Bi2CaMg2 (P-3m1) by HSE06@PBE -> calculated band gap 1.0 eV